- amorphous SiO2 with 4.1 OH/nm², reaction O-[C3H9Si]* + HfCp(NMe2)3 → O-Hf(C5H5)(NMe2)2* + [C3H9Si]NMe2 (HfCp(NMe2)3 = (cyclopentadienyl)tris(dimethylamido)hafnium) at a full inhibitor layer of (dimethylamino)trimethylsilane (bound by SiMe3(NMe2) + H* → SiC3H9* + C2H7N; 2.8 per nm²), less one molecule per cell,, supercell area 1.45 nm², p_gas = 10 Pa: transition-state theory on r²SCAN+rVV10 (remark: not checked against measurements; one patch of a glass that a learned potential made; the slab has a lower form; with estimated vibrations) log10 of the prefactor of the reaction from the adsorbed state in s⁻¹ at 250 °C 11.5, log10 of the first-order rate constant for reaction of the adsorbed species, in s⁻¹, at 250 °C -13.5
- third activated complex formed as NH3 breaks the Si–N bond of Si(NH2)2F-NHSiH3 (a cluster mimicking silicon nitride) in aqueous solution, 3 further explicit waters, etchant at 1 mol/L, associative path; at this point: Si-N forms: ωB97M-V/SMD//B3LYP-D4 Si-N Wiberg bond order (bond to the leaving group) 0.73, IAO atomic charge at the Si centre 1.80 e, IAO charge on the leaving N -1.17 e, bond order (Wiberg) of the nascent Si–N bond 0.12
- zinc-blende Si0.5Ge0.5 (F-43m, No. 216), Si_i center, 0 charge state in the ordered alloy: r2SCAN (remark: such values missed their lab check; one k-point can split like atoms by about 0.3 eV; the frozen core may make Si's shifts 10 to 20% too large) initial-state chemical shift of the silicon 2p binding energy for one atom 1.3 Å from the centre of the defect, referenced to the perfect lattice -0.06 eV, initial-state chemical shift of the silicon 2p binding energy for one atom 1.7 Å from the centre of the defect, referenced to the perfect lattice 0.12 eV, initial-state chemical shift of the silicon 2p binding energy for one atom 3.1 Å from the centre of the defect, referenced to the perfect lattice 0.16 eV, initial-state chemical shift of the silicon 2p binding energy for one atom 3.2 Å from the centre of the defect, referenced to the perfect lattice 0.12 eV, initial-state chemical shift of the silicon 2p binding energy for one atom 3.5 Å from the centre of the defect, referenced to the perfect lattice 0.06 eV, mean initial-state Si 2p binding energy shift of 2 atoms at 3.8 Å from the defect centre, relative to the pristine crystal 0.16 eV
- Ge–Si oxidation by H2O2(aq) in SiGe modeled as the Ge(OH)2F-SiH3 cluster, reactants plus 3 explicit H2O, etchant conc. 1 M, multistep oxidative route: B3LYP-D4/C-PCM (remark: this method missed its lab check; ωB97M-V's barriers for Ge and SiGe are far above those from measured etch rates) Gibbs free energy at 25 °C of the upper point relative to the lower point (points taken from the ωB97M-V barrier) 76.7 kJ mol⁻¹